At the EAM (force field) level, CoPdNi5 in R3m shows an average volume per atom of 11.6 A^3/atom. According to DFT-PBEsol, the (110) surface of BaRu2O8 in C2/m (14.1 Å thick) has a total magnetic moment per atom of 0.18 μB/atom. According to hybrid DFT (HSE06), a neutral V vacancy in ScV4Al8 in I4/mmm (26-atom cell, from the pure elements) (remark: doubtful: it includes the strain energy of another functional's geometry) has a formation energy of 2.45 eV. According to hybrid DFT (HSE06), BaCa2MgSi2O8 in P-3 (remark: doubtful) has a hole effective mass (harmonic mean over directions) of 3.505 mₑ. According to DFT (r2SCAN), Zr2ZnN in Cmcm has a volumetric mass density of 6.967 g/cm³, a mean nearest-neighbour (NN) spacing of 2.331 Å, an a-axis lattice constant of 3.284 Å, a unit-cell parameter b of 17.12 Å, a unit-cell parameter c of 4.440 Å and an average distance from N to its 6 nearest neighbors of 2.261 Å. According to HSE06+D3, a 2D form of SbGaTe3 in P21/m (1L) has a valence band maximum below the vacuum level of 5.07 eV. At the DFT (r2SCAN) level, the (110) surface of FeCo5Ga4 in P4/mmm (4.0 Å thick) shows a N(E) within ~0.2 eV of E_F of 0.556 states/eV per atom, a spin polarization around the Fermi energy of -53.13 % and a highest spin moment of any atom of 3.088 μB. At the DFT-PBEsol level, a (11-20)-oriented slab of BaAlSnH (slab thickness of about 11 Å, surface indexed in the ordered cell) shows a computed VBM–CBM gap of 0.29 eV. According to hybrid DFT (HSE06), Cd4Hg3Te7 in R3m has a computed largest gap near E_F of 0.597 eV and a computed HOMO-LUMO gap of 0.597 eV. At the DFT-PBEsol level, a Ti-on-vanadium substitution (Ti_V) (site 1 of 2) in HfV2MoO6 in R3 (1 of 8 replaced) shows a net spin magnetic moment per cell of 6.999 μB and a highest spin moment of any atom of 1.751 μB. According to hybrid DFT (HSE06), a neutral Hf vacancy in TlHfS2F in P21/m (30-atom cell) has a displacement d_max of the most displaced host atom of 2.457 Å. At the DFT-PBEsol level, Hf substituting for V in VZn7 in Fm-3m (1 in 4) shows a N(E) within ~0.4 eV of E_F of 0.488 states/eV per atom. At the HISS level, Pd3Te2 in R32 shows a N(E) within ~0.2 eV of E_F of 0.280 states/eV per atom. According to hybrid DFT (HSE06), the (110) surface of TiTaW2 in F-43m (6.7 Å film) has a computed VBM–CBM gap of 0.00 eV. At the PET-OMAD-S (machine-learned potential) level, Pb2Cd2SnSe5 in R-3m shows a polycrystalline shear modulus in the Voigt-Reuss-Hill approximation of 21.01 GPa, a Hill Young's modulus E_H of 55.98 GPa, an elastic constant C11 of 80.89 GPa, an elastic constant C12 of 39.60 GPa, an elastic constant C13 of 46.07 GPa and an elastic constant C33 of 74.98 GPa. According to DFT (LDA), a Cs-on-Ba substitution (Cs_Ba) (next to 6 Ba, 3 Pt and 4 Si) in Ba2PtSi in Amm2 (1 of 16 replaced) (remark: doubtful: it includes the strain energy of another functional's geometry) has a substitutional energy of 1.06 eV. At the DFT (r2SCAN) level, B substituting for C (site 1 of 2) in Ti6C3N2 in C2/m (1 in 9) shows an a-axis lattice constant of 5.285 Å, a unit-cell parameter b of 9.139 Å, a unit-cell parameter c of 5.250 Å, an avg. dopant–NN distance (6 neighbors) of 2.163 Å and an atomic volume change ΔΩ/Ω_0 of 0.734 %. According to DFT (LDA), Fe2Co3PdPt in Cm (remark: doubtful: it includes the strain energy of another functional's geometry) has a mixing enthalpy with respect to C2/m Fe2Co3Pt2 and C2/m Fe2Co3Pd2 of -1.953 meV/atom. At the DFT-PBEsol level, the (100) surface of PdAgO2 in C2/m (11.5 Å thick) shows a surface energy γ of 1.02 J m⁻². According to DFT (r2SCAN), Cr8BC3 in C2 has a volumetric mass density of 7.208 g/cm³, a mean nearest-neighbour (NN) spacing of 2.117 Å, an a-axis lattice constant of 4.121 Å, a unit-cell parameter b of 14.15 Å, a unit-cell parameter c of 4.170 Å and a β (conventional cell) of 118.7 deg. At the DFT-PBEsol level, the (001) surface of NiSeS in P213 (14.2 Å film) shows an electron work function of 4.93 eV. According to hybrid DFT (HSE06), MgHf2O5 in Cmc21 has a computed largest gap near E_F of 6.391 eV and a computed HOMO-LUMO gap of 6.391 eV. According to DFT (r2SCAN), Ta8Mo in I4/mmm has an average volume per atom of 17.7 A^3/atom. At the DFT (r2SCAN) level, Ti2Pt12ZnGa in I4/mmm shows a volumetric mass density of 17.82 g/cm³, a mean nearest-neighbour (NN) spacing of 2.749 Å, an a-axis lattice constant of 5.543 Å, a unit-cell parameter c of 15.60 Å, an average distance from Ga to its 12 nearest neighbors of 2.780 Å and an average distance from Zn to its 12 nearest neighbors of 2.780 Å.